Simulation summary

crystal, space group, functional, shear modulus μ [GPa], Young's modulus of elasticity [GPa]
KCu₃Se₂, C2/m, r2SCAN, 16, 43